Simulation summary

r²SCAN gives SrNi3Zn2 (space group P6/mmm, No. 191) (remark: metallic, and in good metals electrons carry most of the heat) a bulk-to-shear modulus ratio of 1.96, a speed of sound (longitudinal) of 4.98 km/s, a transverse wave speed cT of 2.74 km/s, a mean sound velocity vm of 3.06 km/s, a θD of 366 K and a minimum lattice thermal conductivity κ_min of 0.94 W/mK.